Computed values

According to PBE, Sn₂GeSeTe₂ (P3m1, trigonal) has a formation energy of -0.29 eV/atom.

According to MACE-MPA-0 (machine-learned potential), TiTaAl4 (Imma) (-1.5% uniaxial strain along [010]) has a volume of 15.8 Å³/atom.

According to MACE-MPA-0 (machine-learned potential), CuAl2-type Mo₂B (+1% biaxial strain parallel to (001)) has an energy relative to the unstrained cell of 3.715 meV/atom and a mean in-plane stress, positive in tension of 4.869 GPa.

At the PBEsol level, the calcium scandium niobium oxide Ca₂ScNbO₆ (Pmm2, orthorhombic) shows a density of 3.994 g/cm³, a mean distance to the nearest neighbour of 2.001 Å, a lattice constant a of 3.936 Å, a lattice constant b of 7.900 Å, a lattice constant c of 4.199 Å and a mean distance from the Sc site to its 5 nearest neighbours of 2.028 Å.

At the PBEsol level, Ge₂SiC₃ (Cm, monoclinic) shows a formation energy of 0.47 eV/atom.

At the LDA level, Ba2TaOsO6 (P4/mmm) (remark: doubtful) shows a magnetic moment of 0.00 μB/atom.

According to HSE06@PBE, LiSiNO (Pca21) (-1.2% uniaxial strain along [010]) has a theoretical band gap of 6.93 eV.

According to PBE, ordered Hf₀.₅Zr₀.₅N (P-1, triclinic) has a volume of 11.9 Å³/atom.